A gallium-on-arsenic antisite defect adjacent to a vacant arsenic site in ZB GaAs (charge 0, spin 1/2, about C1 symmetry, nucleus: As with 4 Ga at 2.45 to 2.50 Å, 4.12 Å from the atom with the most spin) was studied in PBEsol on HSE06 geometries (remark: the isotropic part lacks core polarization; in a test radical the isotropic part was over 25% off the all-electron value), where its isotropic part of the ⁷⁵As hyperfine interaction equals 51.0 MHz and its ⁷⁵As dipolar hyperfine coupling A_dip (A∥ = A_iso + 2A_dip) equals 21.4 MHz.
B diffusion along the coincidence interface of Ir(111) with N-terminated TiN(111) (matched at 16:13 surface cells, rotated by 13.9°, TiN strained by 0.8% and 0.8%) was studied in RPBE (remark: the same calculation in r2SCAN missed its lab check; an idealized interface), where its solute segregation energy from the preferred site in bulk iridium (negative for binding) equals -1.47 eV.
Within PBEsol ΔSCF on r2SCAN+rVV10 geometries, a Cl atom (bonded to W, and to Al of the surface; Cl-W 2.72 Å, Cl-surface Al 2.27 Å) of intact adsorbed WOCl4 on clean NiAl(110) surface (coverage 1.08 per nm²) (remark: its lab check passed, but had no case like this; partly dissociated, with a bond stretched by over 18%) is found to have a Cl 2p3/2 binding energy (referenced to the Fermi level, calibrated to one measured line) of 198.44 eV.
Within r2SCAN+rVV10, the reaction C2H5* + H* → C2H6(g) (recombinative desorption) at two neighbouring top atoms (Al-C2H5 and Al-H) on otherwise hydrogen-covered AlN(0001) surface (H on three top atoms in four, 1.00 nm² cell) (remark: the saddle covers only part of the step) is found to have a Bader partial charge of the reacting hydrogen atom at the transition state of -0.29 e and a Bader partial charge of the reacting carbon atom at the transition state of -0.55 e.